Computed values

At the r2SCAN level, neutral Ba on the Ti site in tetragonal Ba2Ti2O5 (space group P4/mmm, no. 123) (relative to the pure elements, supercell of 36 atoms) shows a defect formation enthalpy ΔHf of 2.16 eV.
At the PBEsol level, a neutral Ga vacancy (next to 1 As, 2 P and 1 Sb) in Ga8P6AsSb (space group Amm2) (32-atom cell, from the pure elements) shows a defect formation enthalpy ΔHf of 2.49 eV.
According to r²SCAN+D4, a neutral He interstitial in monoclinic Fr2Se3 (space group Cc, no. 9) (Se-rich limit, 30-atom supercell) (remark: doubtful: it includes the strain energy of another functional's geometry) has a defect formation enthalpy ΔHf of 0.23 eV.
According to PBEsol, a neutral vacancy on the Ir sublattice in tetragonal La2RuIrP2O2 (space group P-4m2, no. 115) (relative to the pure elements, supercell of 32 atoms) has a defect formation enthalpy ΔHf of 2.11 eV.